According to CCSD(T)//ωB97X-D3(BJ), the gas-phase dissociative ionization e⁻ + MeCN → CN + CH3⁺ + 2 e⁻ (parent molecule: acetonitrile) has a thermochemical threshold at 0 K of 15.01 eV.
According to ωB97M-V//ωB97X-D3(BJ), the gas-phase DEA reaction SCl2 + e⁻ → SCl + Cl⁻ (remark: not checked against measurements) has a thermochemical threshold at 0 K of -0.96 eV.
At the ωB97M-V//ωB97X-D3(BJ) level, the gas-phase EI fragmentation HNO3 + e⁻ → [HONO]⁺ + O + 2e⁻ (parent molecule: nitric acid) shows a thermochemical threshold at 0 K of 13.96 eV.
At the CCSD(T)//ωB97X-D3(BJ) level, the gas-phase electron-impact dissociative ionization Ge(SH) + e⁻ → SH⁺ + Ge + 2e⁻ (remark: not checked against measurements; an atom's spin-orbit lowering may be too small) shows a thermochemical threshold at 0 K of 13.61 eV.
According to CCSD(T)//ωB97X-D3(BJ), the gas-phase EI fragmentation InF3(C2H4) + e⁻ → [InF2(C2H4)]⁺ + F + 2e⁻ (remark: not checked against measurements) has a thermochemical threshold at 0 K of 12.50 eV.
At the PBE0-D3(BJ)//ωB97X-D3(BJ) level, the gas-phase dissociative ionization e⁻ + Fe(CO)4(SMe2) → Fe(CO)4⁺ + Me2S + 2 e⁻ (remark: not checked against measurements; the double hybrid and the other functionals disagree; a ground state's spin is unsure) shows a thermochemical threshold at 0 K of 8.48 eV.
At the CCSD(T)//ωB97X-D3(BJ) level, the gas-phase dissociative electron attachment e⁻ + BMeI → BMe + I⁻ (remark: not checked against measurements) shows a thermochemical threshold at 0 K of -0.63 eV.
According to r²SCAN-D4//ωB97X-D3(BJ), the dissociative attachment of a free electron to SnO2 (gas phase, products SnO⁻ and O) (remark: not checked against measurements) has a thermochemical threshold at 0 K of 1.84 eV.